First-principles data

Sr2V2O7 in C2/m, no. 12 by r2SCAN shifted to the HSE06 gap -> onset of direct absorption at 1 per μm 5.08 eV, calculated onset above band gap 0.19 eV, onset of direct absorption at 10 per μm 5.13 eV, direct absorption at 589 nm 0.00 per μm, efficiency of an ideal solar cell 0.5 μm thick by direct absorption 0.0 %